First-principles data

pseudomorphic Ge on Si(001), Ge atom (bonded to 2 Si at 2.41 to 2.57 Å and 2 Ge at 2.44 Å; 4.2 Å from the defect's centre; 0.6 Å into the Ge from the interface) at interstitial H (charge -1; 1.9 Å into the Si from the interface) in a stack
functional: PBEsol ΔSCF on HSE06 geometries
remark: atoms' shifts narrowly missed their lab check; one small model of the interface
Ge 2p XPS chemical shift from the mean binding energy inside the defect-free germanium: -0.55 eV
initial-state term of the Ge 2p XPS chemical shift, measured from the mean peak position within the Ge layer of the defect-free model: -0.53 eV
Ge 2p final-state shift, referenced to the mean peak position in the interior of the pristine Ge: -0.02 eV

ferroelectric LiNbO$_3$, Cu at the Nb position (Cu$_{Nb}$), with the pure elements as reservoirs
functional: rev-vdW-DF2 with HSE06 band edges
remark: not checked against measurements
ΔH$_f$ (E$_F$ = E$_{VBM}$ + E$_g$/2): 9.68 eV
most stable charge state with the Fermi level at midgap: -2 e

HfB$_2$ (space group P6/mmm, no. 191), Cl interstitial migration, in the fastest direction, along [001]
functional: PBEsol + harmonic transition-state theory on rescaled r2SCAN geometries and vibrations
remark: not checked against measurements; most of the impurity would be trapped at vacancies, so a measured diffusivity would be lower
log₁₀[D(100 °C)/(m² s⁻¹)]: -19.4
log₁₀[D(400 °C)/(m² s⁻¹)]: -13.5
log₁₀[D(800 °C)/(m² s⁻¹)]: -10.8
Arrhenius activation energy E$_a$ of diffusion at 400 °C: 0.98 eV
log10 D$_0$ (D$_0$ in m²/s, T = 400 °C): -6.2

the aqueous oxidation of the Si-C bond of Si(OSiH3)(OH)2-CH3 (a cluster model of a low-k organosilicate) by H2SO5, 3 further explicit waters, etchant at 1 mol/L, its parts already together, multistep oxidation
functional: B3LYP-D4/C-PCM
remark: this method missed its lab check
ΔG(lower → upper point) at T = 25 °C using the barrier-determining pair from ωB97M-V: 127.5 kJ/mol